Calculated properties

InMg$_{3}$Ca$_{4}$ in R$\bar{3}$m by r2SCAN → absorptive part of the interband relative permittivity at 0.5 eV 49, absorptive part of the interband relative permittivity at 0.75 eV 15, absorptive part of the interband relative permittivity at 1 eV 8.3, absorptive part of the interband relative permittivity at 1.25 eV 7.7, absorptive part of the interband relative permittivity at 1.5 eV 14, absorptive part of the interband relative permittivity at 2 eV 14